* CH3NCH2CH(CH3)O* → CH3CHCH2NCH3* + O* step on a θ-CuAl2(101) slab with mixed Al/Cu termination: optB88-vdW//rev-vdW-DF2 (remark: not checked against measurements; the surface itself rearranges) energy of reaction with all species adsorbed separately -0.81 eV
* CH3CHI on CH2CHCH2-precovered Ru(0001) (2.9 CH2CHCH2/nm²), cell cross-section 1.02 nm^2: r2SCAN+rVV10//rev-vdW-DF2 (remark: the same calculation in rev-vdW-DF2 missed its lab check on clean surfaces; an adsorbed state may be short-lived) formation energy E_f with respect to gaseous CH4, HI and H2 0.85 eV, coverage-induced change in adsorption energy from the clean surface (positive if weaker) -1.08 eV
* polar orthorhombic (Pca21) HfO2 with Gd on 12.5% of the cation sites and compensating vacancies on 3.12% of the O sites, clamped to the polar phase's (001) plane at +2% biaxial strain, in its own lowest orientation, one quasi-random Hf28Gd4O62 cell: r2SCAN+rVV10 mean net Bader charge of Gd 2.21 e, mean net Bader charge of Hf 2.72 e, mean net Bader charge of O -1.37 e
* Si(110), with one H on each top Si atom, etch step (*Si)(*SiH)2SiH + H(g) → Si-H-Si, with the radical bridging the two atoms whose bond has parted (H• breaking the Si-Si chain bond), 1.25 nm² cell: r2SCAN+rVV10 interatomic distance between the newly bonded Si and H atoms in the product 1.67 Å
* gaseous Ti(C5Me5)(OMe)2, name: dimethoxo(pentamethylcyclopentadienyl)titanium: G0W0@ωB97X-D3(BJ)//ωB97X-D3(BJ) (remark: not checked against measurements) ionization energy of occupied level 7, counted from the highest, degenerate levels grouped 11.7 eV, ionization energy of occupied level 8, counted from the highest, degenerate levels grouped 11.7 eV, ionization energy of occupied level 9, counted from the highest, degenerate levels grouped 12.6 eV, ionization energy of occupied level 10, counted from the highest, degenerate levels grouped 13.3 eV, ionization energy of occupied level 11, counted from the highest, degenerate levels grouped 13.9 eV, ionization energy of occupied level 12, counted from the highest, degenerate levels grouped 14.4 eV
* MeCp-covered Ir(100), cell cross-section 1.86 nm^2: optB88-vdW//rev-vdW-DF2 (remark: not checked against measurements) adsorbate formation energy averaged over the layer, 0.5 nm⁻², with chemical potentials set by CH4(g) and H2(g) 3.39 eV, adsorbate formation energy averaged over the layer, 1.1 nm⁻², with chemical potentials set by CH4(g) and H2(g) 3.45 eV, adsorbate formation energy averaged over the layer, 1.6 nm⁻², with chemical potentials set by CH4(g) and H2(g) 3.49 eV, adsorbate formation energy averaged over the layer, 2.1 nm⁻², with chemical potentials set by CH4(g) and H2(g) 3.53 eV, adsorbate formation energy averaged over the layer, 2.7 nm⁻², with chemical potentials set by CH4(g) and H2(g) 3.63 eV
* clean β-Mo2N(001), etch step *NH + HCl(g) → Cl (on 2 Mo) + *NH-H (HCl splitting its H-Cl bond; once the site has reacted with 1 HCl), 1.44 nm^2 surface supercell: rev-vdW-DF2//r2SCAN+rVV10 (remark: not checked against measurements; its electronic state is in doubt; r2SCAN+rVV10's magnetism here may be an artefact; the surface is metastable, as it has a lower form) reaction energy referenced to the separated reactants -1.20 eV
* amorphous In-Zn oxide (In:Zn = 1:3), O atom (neighbours Zn at 1.95 Å (which has 4 O), Zn at 2.14 Å (5 O), In at 2.24 Å (5 O), In at 2.27 Å (6 O)), defect-free, quenched sample 6, 1 eV broadening, energy scale calibrated to ZnO's measured peak: LAK with a full core hole on r2SCAN geometries (remark: not checked against measurements; a learned potential made the glass) O K-edge XAS peak cross-section (1st of 4 peaks) 0.89 Mb, maximum cross-section σ_max of O K-edge absorption peak 2 of 4 0.93 Mb, peak absorption cross section σ_peak at the oxygen K edge (3rd peak out of 4) 0.82 Mb, cross section at the 4th of 4 maxima in the O K-edge XANES 0.45 Mb
* gas-phase reaction NiCl2 + HBr → NiBrCl + HCl: transition-state theory with Eckart tunneling on CCSD(T)//ωB97X-D3(BJ) (remark: the same calculation in ωB97M-V missed its lab check on rates; a large T1 diagnostic; overstated, as the saddle lies below the reactants; its basis overbinds saddles with such heavy atoms, so the barrier is probably too low) log₁₀ of the second-order rate constant (cm³ molecule⁻¹ s⁻¹) in the infinite-pressure limit at 100 °C -10.2, log₁₀ of the second-order rate constant (cm³ molecule⁻¹ s⁻¹) in the infinite-pressure limit at 200 °C -10.5, log₁₀ of the second-order rate constant (cm³ molecule⁻¹ s⁻¹) in the infinite-pressure limit at 300 °C -10.6, log₁₀ of the second-order rate constant (cm³ molecule⁻¹ s⁻¹) in the infinite-pressure limit at 400 °C -10.7
* OH-terminated SiO2(101) (α-cristobalite, single silanols, 4.9 OH nm⁻²), etch step (*O)2SiCl2 + HCl(g) + H2O(g) → (*O)SiCl3 + *OH + H2O(g) (HCl breaking the Si-O back bond, with H2O as the proton's relay; once the site has reacted with 1 HCl), supercell cross-section 1.63 nm²: HSE06-D3(BJ)//r2SCAN+rVV10 with a ωB97M-V cluster correction (remark: not checked against measurements) energy of the separated products relative to the separated reactants 0.62 eV, reaction energy from separated reactants to adsorbed products 0.05 eV
* the reaction SiH3CH3* → SiH2CH3* + H* on Si-terminated TaSi2(10-12) precovered with 7.9 CH3 per nm², 1.53 nm² cell: optB88-vdW//rev-vdW-DF2 (remark: not checked against measurements; the surface itself rearranges; the layer rearranges into a lower form than its reference; an adsorbed state may be short-lived; the layer rearranges into a higher form than its reference, and a lower one may exist; the layer has a lower arrangement that the search missed) energy of reaction with all species adsorbed separately -0.46 eV
* diamond-cubic germanium (Fd-3m), Zn interstitial, at the measured lattice, charge +1, spin 1/2, about Td symmetry, nucleus: Ge with 4 Ge at 2.45 to 2.51 Å and 1 Zn at 2.57 Å, 2.57 Å from the atom with the most spin, mean of 4 alike: PBEsol on HSE06 geometries (remark: probably depends on the cell's size) local spin population from Voronoi analysis 0.021 electrons
* Ga2O3 in the amorphous phase, H atom (neighbours Ga at 1.58 Å (which has 3 O), Ga at 1.81 Å (4 O); nearest O at 2.23 and 2.63 Å) at an O vacancy holding one H (charge +1; as H on metal; the missing O was bonded to 3 Ga; nearest metals Ga at 1.7 Å, Ga at 1.9 Å, Ga at 2.3 Å, Ga at 3.0 Å and Ga at 3.7 Å): r²SCAN (remark: such values missed their lab check, which had only other elements; a learned potential made the glass) ²H NMR quadrupolar coupling parameter C_Q 0.094 MHz, quadrupolar asymmetry 0.22
* ZrSiO4 (I41/amd), F on O's site next to a vacancy of O, charge +3: r²SCAN Bader charge of one O atom 3.9 Å from the defect center -1.49 e, Bader charge of one O atom 4.0 Å from the defect center -1.47 e, Bader charge of one Zr atom 4.9 Å from the defect center 2.72 e
* Al3N4Y (Cm), Er at the Al position, chemically ordered alloy, 2a site, 4 N neighbors, mean bond length 1.96 Å: HSE (remark: this charge state isn't settled) d_NN(Er–N) at q = +1 2.19 Å, Er off-site displacement, q = +1 0.06 Å, d_NN(Er–N) at q = 0 2.20 Å, Er off-site displacement, q = 0 0.08 Å
* amorphous In-Ga-Zn oxide (In:Ga:Zn = 2:1:1), Ga atom (bonded to 5 O at 1.83 to 2.19 Å), defect-free, quenched sample 8: r²SCAN (remark: such values missed their lab check; a learned potential made the glass) gallium-71 quadrupolar coupling C_Q -19.8 MHz, quadrupolar asymmetry 0.46